Simulation summary

According to r2SCAN molecular dynamics, the recoil ejection of HfF from the surface of fluorinated monoclinic HfO2(-111) surface with 18.3 F atoms per nm² (kick away from the surface along its normal, on HfF as a whole, 4 Hf-O and 4 Hf-F anchoring bonds, Hf 2.02 Å below the topmost atom, 1.31 nm² cell, 0 K) (remark: not checked against measurements; it probably comes clear as an ion, and the cost of making it neutral is counted; may be off, as the trajectory didn't conserve energy well; it passes close to another atom; the threshold for a recoil of one of its atoms alone could be quite different) has a minimum recoil energy for the Hf to leave as HfF3 of 12.2 eV.